Calculated properties

| Crystal | System | Functional | Remark | Segregation energy from its most stable site in bulk Cu (negative if bound) (most stable site) [eV] |
|---|---|---|---|---|
| P at the [1-10]-tilt Σ11 (113) symmetric grain boundary in fcc Cu | solute concentration per unit boundary area: 1.18 nm⁻² | r²SCAN | this method missed its lab check | -0.25 |